Calculated properties

compound, symmetry, case, theory, remark, electron effective mass m* [m_0], experimental value
Zn2GaAl3O8, R-3m, -, GGA-PBE, -, 0.30, -
BST50, I4mm, -, GGA-PBE, -, 0.60, -
alpha-Si3N4, P31c, -2% biaxial strain in the (0001) plane, GGA-PBEsol, -, 0.69, "Si3N4 (amorphous): electron mass 0.5 m_e (film, approximate value)"
MgSnO2, P4mm, on the lattice of CdSnO2, PBE+rVV10L, doubtful, 0.40, -
ScGaO3, Cm, -, rVV10, -, 0.43, -
lutetium tantalate, Cmmm, -, GGA-PBE, doubtful, 0.96, -
ordered Mg0.5Zn0.5O, P-4m2, "+2.4% biaxial strain in the (001) plane, other dimensions held", GGA-PBEsol, -, 0.25, -
MgZnAl4O8, F-43m, at 20 GPa, SCAN, -, 0.40, -
Li4SnO4, P-1, -, GGA-PBE, -, 0.51, -
Sr2HfTiO6, P4mm, -, GGA-PBE, doubtful, 0.70, -
Al4PAs3, Amm2, -, GGA-PBE, -, 0.31, -
ScY2AlO6, R3, -, GGA-PBEsol, doubtful, 1.71, -
NaLiNb2O6, R3, -, WC, -, 1.46, -
Al2NP, P-6m2, -, PBE+D3(BJ), doubtful: it relaxed to a cell whose proportions differ from the given one's by over 8%, 0.13, -
Ge2COS, Cc, -, GGA-PBE, -, 0.37, -
W3MoS8, Imm2, -, GFN1-xTB (tight binding), doubtful, 0.88, -
TiSiC2, P3m1, -1.2% biaxial strain in the (0001) plane, GGA-PBE, doubtful, 0.33, -
ordered Si0.5Ge2.5N4, Pm, -1% biaxial strain in the (010) plane, GGA-PBEsol, -, 0.30, -
InGa5Te6, -, "atomically thin sheet, -1.2% biaxial strain in its plane", DFT-LDA, -, 0.38, -
rubidium tin bromide, Pm-3m, -, PBE+D3(BJ)+SOC, doubtful: the gap is so narrow that the bands may be inverted, 0.06, -
HfWO5, Pmn21, -0.5% uniaxial strain along [001], r²SCAN, -, 0.79, -
InGa3Se4, Cm, +1.5% uniaxial strain along [100], PBE+D3(BJ), -, 0.10, -
Ga5AlP6, Cm, "-3% uniaxial strain along [010], other dimensions held", PBE+D3, doubtful, 0.35, -
Cs3AgO, P63/mmc, -2% biaxial strain in the (10-10) plane, mBJ, doubtful, 0.57, -
CuSc2Al3O8, P1, -, GGA-PBE, -, 0.52, -
Si5GeN8, Pm, "+1.5% uniaxial strain along [100], other dimensions held", GGA-PBEsol, doubtful, 0.45, -
Ga3AlP3As, Cm, +2% biaxial strain in the (001) plane, GGA-PBE, -, 0.10, -
CrFe3O6, R3, -, GGA-PBE, doubtful, 3.08, -
Li2SnWO6, P4/m, -, LAK, doubtful, 0.93, -
TiZr2SiO8, Cmm2, -, TASK, doubtful, 3.22, -
BaPbTi2O6, Fm-3m, -, GLLB-SC, doubtful, 0.80, -
SnGe2SiO8, Cmm2, -, GGA-PBE, -, 0.23, -